Computed values

m-HfO₂(001), bare and reconstructed, then with O replaced by 2 Cl at 5.7 per nm², recoil ejection of HfCl4 from the surface, kick along the outward normal to the group HfCl4 as a whole with ligands that it shared with its neighbours, which has 1 Hf-O and 2 Cl-Hf bonds to the surface and whose Hf lies 1.98 Å below the highest atom, 1.06 nm² cell at 0 K / r2SCAN / r(Hf–O) of the bond to the substrate prior to the kick: 2.01 Å / mean Cl-Hf bond length between it and the substrate before the kick: 2.69 Å / mean Hf-Cl bond length within the group before the kick: 2.40 Å / initial net Bader charge of the group: -0.01 e / pre-kick Bader charge of the kicked Hf: 2.40 e / pre-recoil average Bader net charge of the hafnium atoms bonded to it: 2.58 e